{"formula": "Nb3MoW", "sg": "Cmcm", "xc": "PET-OMAD-S (machine-learned potential)", "arithmetic mean of the Voigt and Reuss shear moduli [GPa]": 54.81, "Young's modulus (Voigt–Reuss–Hill average) [GPa]": 150.2, "highest zone-center phonon frequency of the computed cell [1/cm]": 228.6, "enthalpy of mixing ΔH_mix from the I4/mmm end members Nb3Mo2 and Nb3W2 [meV per atom]": -0.027, "ν_VRH": 0.370, "polycrystalline P-wave velocity [km/s]": 4.887}
{"formula": "cubic LuCu4Au", "sg": "F-43m", "xc": "DFT-r2SCAN", "DOS within ~0.2 eV of E_F [states/eV per atom]": 0.546}
{"formula": "hexagonal SrZnSi", "sg": "P63/mmc", "xc": "DFT-PBEsol", "average volume per atom [Å^3/atom]": 23.1}
{"formula": "orthorhombic Cd2SiO4", "sg": "Pbam", "xc": "HISS", "calculated band gap E_g [eV]": 3.86}
{"formula": "Sn3Ge5", "sg": "Amm2", "xc": "PBEsol+SOC", "remark": "doubtful: it includes the strain energy of another functional's geometry", "ΔE_f [eV/atom]": 0.06}
{"formula": "tetragonal Cu2TlAlS4", "sg": "I-42m", "xc": "PET-OMAD-S (machine-learned potential)", "lowest zone-center optical phonon frequency (negative if imaginary) [1/cm]": 62.62, "average κ_L at 300 K [W/mK]": 4.918, "basal-plane (⊥ c) lattice thermal conductivity at T = 300 K [W/mK]": 5.489, "κ_ph ∥ c at 300 K [W/mK]": 3.774, "mean κ_lat of the monoisotopic crystal at T = 300 K [W/mK]": 4.940}
{"formula": "cubic MgAuGa", "sg": "F-43m", "xc": "LDA+SOC", "calculated band gap E_g [eV]": 0.00}
{"formula": "KRbS", "sg": "P63/mmc", "xc": "DFT-HSE06", "D_calc [g cm⁻³]": 2.739, "⟨d_NN⟩ [Å]": 3.322, "lattice constant a [Å]": 5.469, "c lattice constant [Å]": 7.331, "average of the 3 shortest interatomic distances from the Rb site [Å]": 3.158}
{"formula": "monoclinic CdN6", "sg": "C2", "case": "under uniaxial strain of +2.4% in the [100] direction", "xc": "SevenNet-l3i5+D3(BJ) (machine-learned potential)", "energy relative to the unstrained structure [meV per atom]": 0.743, "axial stress under uniaxial loading (tensile positive) [GPa]": 0.679}
{"formula": "InGa2NSb2", "sg": "Cm", "xc": "DFT (LDA)", "average volume per atom [Å^3/atom]": 22.6}
{"formula": "orthorhombic HfSn2", "sg": "Cmcm", "xc": "DFT-PBEsol", "ΔE_f [eV/atom]": -0.31}
{"formula": "trigonal TiPtS2Se2", "sg": "P3m1", "case": "under uniaxial strain of -2% in the [1-100] direction", "xc": "rVV10", "DOS within ~0.2 eV of E_F [states/eV per atom]": 0.206, "energy relative to the unstrained structure [meV per atom]": 2.857, "axial stress under uniaxial loading (tensile positive) [GPa]": -2.124}
{"formula": "cubic CaCu4In", "sg": "F-43m", "xc": "DFT-PBEsol", "electron-phonon resistivity at 300 K [micro-ohm cm]": 13.6}
{"formula": "AgIn3Sb2Te2", "sg": "P-4m2", "case": "+2% biaxial strain in the (001) plane", "xc": "DFT-HSE06", "calculated E_g (direct) [eV]": 0.299}
{"formula": "orthorhombic Ca3In2Ge", "sg": "Cmmm", "xc": "DFT-HSE06", "ΔE_f [eV/atom]": -0.51}
{"formula": "monoclinic TeO2", "sg": "C2", "case": "under an applied pressure of 3 GPa", "xc": "DFT-r2SCAN", "lowest zone-center optical phonon frequency (negative if imaginary) [1/cm]": 118.4}